DFT results

hexagonal Hf₃Zr₃FeSn₂ (P6̄2m); r²SCAN; log-log slope of magnetic moment versus volume 3.49; bulk modulus 113 GPa